DFT results

[ωB97M(2)//PBE0-D3(BJ)] gas-phase reaction Ru(dmpd)2 + NH3 → Ru(dmpd)(NH2) + Hdmpd, dmpd: 2,4-dimethylpentadienyl (remark: not checked against measurements; the saddle lies below the separated products; the barrier from the reactants' complex may be much higher): activation enthalpy at 298 K (one step, from separated reactants) = 83.3 kJ/mol
[PBE0-D3(BJ)] gas-phase reaction Mo(OMe)6 → MoH(OMe)5 + HCHO (remark: not checked against measurements): activation enthalpy at 298 K (one step) = 206.1 kJ/mol, activation entropy at 298 K and 1 bar (one step) = -7 J/(mol K)